formula & space group & system & functional & remark & result \\
\hline
quartz (SiO$_2$) & No. 154 & tin-for-silicon substitution adjacent to a native oxygen interstitial, charge +2, C1 symmetry, local vibrational mode: the only one, mainly a stretch of O-O & r2SCAN & its lab check passed, but had no case like this & harmonic vibrational frequency 1465 1/cm; ¹⁸O-labelled mode wavenumber in the harmonic approximation (label replacing the ¹⁶O of the defect) 1424 1/cm; localized-mode frequency in the harmonic approximation with an O at 1.23 Å from the defect's O labeled as ¹⁸O rather than ¹⁶O 1425 1/cm \\
adsorbate-free Si(001)-(2x1) & - & band of the wag of PH2 bonded to Ge (one mode per cell) at the reacting site after the step PH3(g) → PH2* + H* (at the two atoms of one dimer (bare Ge and bare Ge)), 2.4 nm² cell & rev-vdW-DF2 & the product may have lower forms & harmonic frequency 630 1/cm \\
β-Si$_3$N$_4$ & - & carbon in an interstitial position, charge +2, Cs symmetry, local vibrational mode: the 2nd highest of 2, in a phonon gap & PBEsol at r²SCAN's lattice & its lab check passed, but had no case like this; the structure may be metastable in r2SCAN; may lie within the host's longitudinal optical band & harmonic vibrational frequency 739 1/cm \\
monoclinic HfO$_2$ & No. 14 & hydrogen in an interstitial position adjacent to hydrogen in an interstitial position, charge 0, C1 symmetry, local vibrational mode: the highest of 4, mainly a stretch of H-H & RPBE at r²SCAN's lattice & - & harmonic vibrational frequency 4204 1/cm \\
anatase TiO$_2$ & No. 141 & hydrogen in an interstitial position adjacent to hydrogen in an interstitial position, charge +2, C2h symmetry, local vibrational mode: the 3rd highest of 4, shared by the defect's H and H & HSE06 at r²SCAN's lattice & - & harmonic vibrational frequency 967 1/cm \\
hydroxylated α-Al2O3(0001), with 15.3 bridging OH per nm² & - & gain peak (mostly the antisymmetric C-H stretch of CH3 bonded to Si) in the infrared difference spectrum (after less before, reacting groups only, field normal to the surface, 20 cm-1 line width) of the step O-H* + SiMe3Cl → O-SiMe3* + HCl, 1.4 nm² cell & r²SCAN+rVV10 & such values missed their lab check in r2SCAN+rVV10; the product may have lower forms & harmonic frequency 3085 1/cm \\
otherwise H-terminated Ge(110) & - & band of the Ge-Si stretch of SiH3 bonded to Ge (one mode per cell) at the reacting site before the step SiH3* → SiH* + H2(g) (at two bonded surface atoms (Ge-SiH3 and Ge-H)), 1.4 nm² cell & r²SCAN+rVV10 & - & harmonic frequency 339 1/cm; ν̃_harm with H replaced by ²H 327 1/cm \\
4H-SiC & - & silicon-on-carbon antisite adjacent to hydrogen in an interstitial position, 4H polytype, charge +1, Cs symmetry, local vibrational mode: the 3rd highest of 3, mostly of atoms other than the defect's H, in a phonon gap & r2SCAN & its lab check passed, but had no case like this & harmonic vibrational frequency 688 1/cm; wavenumber ν̃ in the harmonic approximation for ²H on the defect's H site 683 1/cm; ω$_{harm}$ (²⁸Si → ³⁰Si at one Si 1.48 Å from defect H) 679 1/cm \\
zinc-blende InP & F-43m & P on In's site next to Si on In's site, charge +1, Cs symmetry, local vibrational mode: the 8th highest of 10 found about its light atoms, in a phonon gap & r2SCAN & its lab check passed, but had no case like this; the defect has a further local mode, which wasn't calculated; further local modes may be missing & harmonic vibrational frequency 209 1/cm; harmonic vibrational frequency with silicon-30 substituted for the defect's silicon-28 atom 207 1/cm \\
gaseous PFBr2 & - & name: dibromofluorophosphine & ωB97X-D3(BJ) & - & harm. freq. (mode 1/6, ascending) 129 1/cm; harm. freq. (mode 2/6, ascending) 226 1/cm; harm. freq. (mode 3/6, ascending) 266 1/cm; harm. freq. (mode 4/6, ascending) 440 1/cm; harm. freq. (mode 5/6, ascending) 449 1/cm; harm. freq. (mode 6/6, ascending) 849 1/cm \\